First-principles data

Ba2Bi [I4/mmm] (+2% biaxial strain in the (001) plane) was studied in PET-OMAD-S (machine-learned potential), where its strain energy equals 4.162 meV atom⁻¹ and its average in-plane stress (tensile positive) equals 0.752 GPa.